InAlSb2 in P3m1, +0.75% uniaxial strain along [11-20] by GLLB-SC -> theoretical band gap 0.85 eV